Computed values

gas-phase ligand exchange Ni(CH2CHCH2)Cp + SiH2Cl2 → NiCpCl + SiH2ClCH2CHCH2 | PW6B95-D3(BJ)//ωB97X-D3(BJ) (remark: not checked against measurements; spin-contaminated; part of the path wasn't followed, so the barrier may be higher) | activation enthalpy at 298 K relative to the separated reactants on the singlet surface 92.3 kJ/mol
wurtzite Al0.75Sc0.25N with La on 8.33% of the cation sites, (0001) film at -3% biaxial strain, one quasi-random Al32Sc12La4N48 cell, lowest unconstrained path found for polarization reversal in 48 formula units | DFT-PBEsol (remark: not checked against measurements) | polarisation switching barrier 57.2 meV per formula unit